Calculated properties

Ba3Ta2TiO9 [P-3m1] by SG4 → calculated band gap 0.0 eV
MgZrRhAl [F-43m], neutral Rh on the Mg site, periodic cell with 32 atoms by r²SCAN → mean outward shift of the defect site's first shell of neighbours -0.060 Å, largest shift of a host atom 0.065 Å
LiTl2TiCl6 [P-3m1] by PET-OMat-S (machine-learned potential) → lowest optical phonon at the zone centre (negative if imaginary) -31.50 cm⁻¹
CaWO4 [C2/c], Re substitutional on W, substituted fraction x = 1/4 by PBEsol → net spin moment of the cell 1 μB
ZrPtPd2 (001) [Cmcm], 9.2 Å thick by PET-MAD-S 1.6 (machine-learned potential) → surface energy 1.8 J/m2
HfSnSi2O8 [Cmmm], neutral Hf on the Sn site, 48-site supercell, all Δμ = 0 relative to the elemental phases by rev-vdW-DF2 (remark: doubtful: it includes the strain energy of another functional's geometry) → defect formation energy -5.5 eV
Pd5Se4 [P21/c], (100) surface, 12.9 Å film by vdW-DF2 → work function 5.6 eV
CaIn2TiO6 [R3], neutral Ca vacancy defect, periodic cell with 40 atoms by r²SCAN → calculated widest gap near the Fermi level 2.800 eV, calculated gap between filled and empty levels 0.307 eV
ZrGa2-type TiAl2, Ag substitutional on Ti, Ag doping level: 8.33% by LDA → density of states within about 0.4 eV of the Fermi level 0.493 states/eV per atom
WMoSSe3 [P2/m], sheet, 2 layers by MS1 → electron affinity 4.0 eV
CrB [Cmcm], (100) surface, 5.8 Å film by HSE06 → work function 4.3 eV; vs lab value: CrB (Cmcm): work function 3.03 eV (298 K)
Zr2PtSi2 [Immm] by r²SCAN → volume 17 Å³/atom
Sn2Si3GeSe12 [P1] by PBEsol → hole mass (harmonic mean over directions) 0.736 m_e, energy of mixing from SnGe2Se6 and SnSi2Se6 in the C2/c structure -0.373 meV/atom
VRu4Ge3 [I4/mmm] by HSE06 (remark: doubtful: it includes the strain energy of another functional's geometry) → energy of formation -0.5 eV/atom
Au12Ge [Im-3], Pd substitutional on Au, substituted fraction x = 1/24 by LDA (remark: doubtful) → density of states within about 0.4 eV of the Fermi level 0.365 states/eV per atom
Mn2FeGa [Fm-3m] by PBEsol → energy of formation 0.0 eV/atom